Formula  Space group  Functional  Result
triclinic GeSb2S7  P1  r2SCAN+rVV10  mass per unit volume 3.49 g/cc; formation energy with respect to competing phases 58 meV atom⁻¹; E_coh 3.34 eV per atom
AgSbTe3  P-1  r2SCAN+rVV10  mass per unit volume 6.91 g/cc; formation energy with respect to competing phases 12 meV atom⁻¹; E_coh 2.77 eV per atom; density of states at the Fermi energy 0.15 per eV per atom